According to r²SCAN shifted to the HSE06 gap, BaPr2MnS5 (I4/mcm) has a long-wavelength refractive index of 2.55, an ion-clamped dielectric constant of 6.51, an index of refraction at 589 nm of 2.78, a Δn(λ → ∞) of 0.023, a refractive-index anisotropy at 589 nm of 0.038 and a threshold energy for direct absorption of 1 per micrometer of 2.42 eV.